At the DFT-HSE06 level, Zn on Si's site near the interface of amorphous SiO2 on amorphous InGaZnO4 (5.7 Å into the amorphous SiO2 from interface 2, at a site bonded to 4 O) (remark: one site in one model; includes a wider rearrangement of the stack; involves a charge at which the stack's own anions bond to each other; this method missed its lab check) shows a trap energy E$_{T}$ − E$_{V}$ for the 0/-2 transition, with respect to the a-InGaZnO$_{4}$ valence band of 2.03 eV, a thermodynamic transition level (0/-2), energy below the conduction band minimum of amorphous InGaZnO$_{4}$ of 0.60 eV, a trap energy E$_{T}$ − E$_{V}$ for the 0/-2 transition, with respect to the a-SiO$_{2}$ valence band of 2.81 eV and a thermodynamic transition level (0/-2), energy below the conduction band minimum of amorphous SiO$_{2}$ of 4.66 eV.
According to TASK, O vacancy with added N near the amorphous Al$_{2}$O$_{3}$/amorphous InGaZnO$_{4}$ interface (1.4 Å into the amorphous Al2O3 from interface 2) (remark: one site in one model; a metastable level in HSE06; the passivant doesn't stay bonded at the defect; includes a wider rearrangement of the stack; an unsure charge correction; the same calculation in HSE06 missed its lab check) has a trap energy E$_{T}$ − E$_{V}$ for the +4/+3 transition, with respect to the a-InGaZnO$_{4}$ valence band of 2.11 eV.
At the TASK level, a Ga vacancy with added H near the interface of amorphous HfO2 on amorphous InGaZnO4 (1.0 Å into the amorphous InGaZnO4 from interface 1) (remark: one site in one model; a metastable level in HSE06; the glass itself may hold the carrier; includes a wider rearrangement of the stack; the same calculation in HSE06 missed its lab check) shows a trap energy E$_{T}$ − E$_{V}$ for the 0/-1 transition, with respect to the a-InGaZnO$_{4}$ valence band of 2.10 eV.